{"formula": "CuAg3", "sg": "Pm-3m", "xc": "DFT (PBEsol)", "energy of formation [eV/atom]": 0.1}
{"formula": "Zr2WSi6", "sg": "C222", "xc": "PBEsol+SOC", "remark": "doubtful: it includes the strain energy of another functional's geometry", "energy of formation [eV/atom]": -0.6}